DFT results

## As$_2$Te$_3$, two-dimensional crystal, +1.2% biaxial strain in its plane
PET-OMAD-S (machine-learned potential) results
total energy per atom referenced to zero strain: 1.294 meV/atom
avg. in-plane σ$_{2D}$ (tension > 0): 0.430 N/m